Calculated properties

With optB86b-vdW on r²SCAN geometries, we obtain for diffusion of interstitial indium in TiAlN2 (I41/amd) (an ordered alloy) (remark: not checked against measurements) an Em (3D) of 2.87 eV and a highest saddle-point energy along the In diffusion path relative to bulk In of 15.27 eV.